the decomposition of adsorbed cyclo[C(CH<sub>3</sub>)(SiCl)CHCHCHCH] to adsorbed cyclo[C(CH<sub>3</sub>)(Si)CHCHCHCH] and adsorbed Cl on Si-terminated PtSi(011) (cell axes b < a < c) was studied in rev-vdW-DF2, where its Si–Cl distance in the transition state, breaking bond equals 2.68 angstrom, its rigid-slab imaginary frequency at the first-order saddle point, given as a positive number equals 59 cm-1, its net Bader charge of the adsorbate at the transition state equals -0.78 e and its E<sub>ZPE</sub>(TS) − E<sub>ZPE</sub>(IS) equals -0.03 eV.
Within rev-vdW-DF2, the surface step SiH<sub>2</sub>Cl<sub>2</sub>(ads) → SiH<sub>2</sub>Cl(ads) + Cl(ads) on CsCl-structured RuSi(110) with mixed Ru/Si termination (remark: it probably has a faster way to split) is found to have a Si–Cl distance in the transition state, breaking bond of 2.88 angstrom, a rigid-slab imaginary frequency at the first-order saddle point, given as a positive number of 115 cm-1, a net Bader charge of the adsorbate at the transition state of -0.36 e and an E<sub>ZPE</sub>(TS) − E<sub>ZPE</sub>(IS) of -0.04 eV.
the surface reaction SiH<sub>2</sub>Cl_ads → SiH<sub>2</sub>_ads + Cl_ads on NiSi(111), Ni/Si termination was studied in rev-vdW-DF2, where its Si–Cl distance in the transition state, breaking bond equals 2.72 angstrom, its rigid-slab imaginary frequency at the first-order saddle point, given as a positive number equals 141 cm-1, its net Bader charge of the adsorbate at the transition state equals -0.25 e and its E<sub>ZPE</sub>(TS) − E<sub>ZPE</sub>(IS) equals -0.03 eV.
Cl loss from Si<sub>2</sub>Cl<sub>6</sub>* to give SiCl<sub>2</sub>SiCl<sub>3</sub>* and Cl* on the Si-terminated (112) facet of tetragonal-phase MoSi<sub>2</sub> already carrying 9.7 O adatoms per nm² (lateral cell area: 1.24 nm²) was studied in rev-vdW-DF2 (remark: the layer has a lower arrangement that the search missed; the surface itself rearranges; counts from the reactant's rearranged layer; the search may have missed a lower arrangement of the layer; may include a further rebuilding of the surface; the barrier may be too low, as DFT didn't follow the whole path), where its Si–Cl distance in the transition state, breaking bond equals 2.84 angstrom, its rigid-slab imaginary frequency at the first-order saddle point, given as a positive number equals 41 cm-1, its net Bader charge of the adsorbate at the transition state equals -0.53 e and its E<sub>ZPE</sub>(TS) − E<sub>ZPE</sub>(IS) equals -0.04 eV.
Within rev-vdW-DF2, SiClF_ads → SiF_ads + Cl_ads on silicon-terminated Mo<sub>3</sub>Si(110) is found to have a Si–Cl distance in the transition state, breaking bond of 2.26 angstrom, a rigid-slab imaginary frequency at the first-order saddle point, given as a positive number of 19 cm-1, a net Bader charge of the adsorbate at the transition state of -0.43 e and an E<sub>ZPE</sub>(TS) − E<sub>ZPE</sub>(IS) of -0.02 eV.
Within rev-vdW-DF2, SiCl<sub>2</sub>N(CH<sub>3</sub>)<sub>2</sub>* decomposition to SiClN(CH<sub>3</sub>)<sub>2</sub>* + Cl* on the Si termination of C49-TiSi<sub>2</sub>(021) in the a < c < b cell setting (remark: the barrier may be too low, as DFT didn't follow the whole path) is found to have a Si–Cl distance in the transition state, breaking bond of 2.49 angstrom, a rigid-slab imaginary frequency at the first-order saddle point, given as a positive number of 34 cm-1, a net Bader charge of the adsorbate at the transition state of -0.87 e and an E<sub>ZPE</sub>(TS) − E<sub>ZPE</sub>(IS) of -0.02 eV.
Within rev-vdW-DF2, SiH<sub>2</sub>Cl<sub>2</sub>* dissociation to SiH<sub>2</sub>Cl* + Cl* at the (111) surface of molybdenum (remark: it probably has a faster way to split) is found to have a Si–Cl distance in the transition state, breaking bond of 2.46 angstrom, a rigid-slab imaginary frequency at the first-order saddle point, given as a positive number of 92 cm-1, a net Bader charge of the adsorbate at the transition state of -0.93 e and an E<sub>ZPE</sub>(TS) − E<sub>ZPE</sub>(IS) of 0.00 eV.
SiH<sub>2</sub>Cl* dissociation to SiH<sub>2</sub>* + Cl* at the (0001) surface of ruthenium was studied in rev-vdW-DF2, where its Si–Cl distance in the transition state, breaking bond equals 2.49 angstrom, its rigid-slab imaginary frequency at the first-order saddle point, given as a positive number equals 104 cm-1, its net Bader charge of the adsorbate at the transition state equals 0.01 e and its E<sub>ZPE</sub>(TS) − E<sub>ZPE</sub>(IS) equals 0.02 eV.
*Si₂Cl₆ → *SiCl₂SiCl₃ + *Cl on NbSi₂(101̄2) (Si-terminated) was studied in rev-vdW-DF2, where its Si–Cl distance in the transition state, breaking bond equals 2.21 angstrom, its rigid-slab imaginary frequency at the first-order saddle point, given as a positive number equals 37 cm-1, its net Bader charge of the adsorbate at the transition state equals -0.37 e and its E<sub>ZPE</sub>(TS) − E<sub>ZPE</sub>(IS) equals -0.02 eV.
SiCl<sub>3</sub>N(CH<sub>3</sub>)<sub>2</sub>_ads → SiCl<sub>2</sub>N(CH<sub>3</sub>)<sub>2</sub>_ads + Cl_ads on silicon-terminated TaSi<sub>2</sub>(10-12) was studied in rev-vdW-DF2, where its Si–Cl distance in the transition state, breaking bond equals 2.15 angstrom, its rigid-slab imaginary frequency at the first-order saddle point, given as a positive number equals 55 cm-1, its net Bader charge of the adsorbate at the transition state equals -0.46 e and its E<sub>ZPE</sub>(TS) − E<sub>ZPE</sub>(IS) equals -0.01 eV.
Within rev-vdW-DF2, the reaction SiCl3CH3* → SiCl2CH3* + Cl* on Si-terminated CoSi2(111) is found to have a Si–Cl distance in the transition state, breaking bond of 2.33 angstrom, a rigid-slab imaginary frequency at the first-order saddle point, given as a positive number of 115 cm-1, a net Bader charge of the adsorbate at the transition state of -0.18 e and an E<sub>ZPE</sub>(TS) − E<sub>ZPE</sub>(IS) of -0.02 eV.
Within rev-vdW-DF2, SiHCl* dissociation to SiH* + Cl* at the (111) surface of iridium is found to have a Si–Cl distance in the transition state, breaking bond of 2.60 angstrom, a rigid-slab imaginary frequency at the first-order saddle point, given as a positive number of 115 cm-1, a net Bader charge of the adsorbate at the transition state of 0.76 e and an E<sub>ZPE</sub>(TS) − E<sub>ZPE</sub>(IS) of -0.02 eV.
Within rev-vdW-DF2, the reaction SiCl3I* → SiCl2I* + Cl* on Ni-terminated δ-Ni2Si(100) (axes b < a < c) (remark: the saddle is mainly another motion than the bond's breaking) is found to have a Si–Cl distance in the transition state, breaking bond of 2.09 angstrom, a rigid-slab imaginary frequency at the first-order saddle point, given as a positive number of 80 cm-1, a net Bader charge of the adsorbate at the transition state of -0.06 e and an E<sub>ZPE</sub>(TS) − E<sub>ZPE</sub>(IS) of -0.02 eV.
SiCl<sub>2</sub>N(CH<sub>3</sub>)<sub>2</sub>_ads → SiClN(CH<sub>3</sub>)<sub>2</sub>_ads + Cl_ads on silicon-terminated NiSi<sub>2</sub>(111) was studied in rev-vdW-DF2, where its Si–Cl distance in the transition state, breaking bond equals 2.49 angstrom, its rigid-slab imaginary frequency at the first-order saddle point, given as a positive number equals 83 cm-1, its net Bader charge of the adsorbate at the transition state equals -0.62 e and its E<sub>ZPE</sub>(TS) − E<sub>ZPE</sub>(IS) equals 0.00 eV.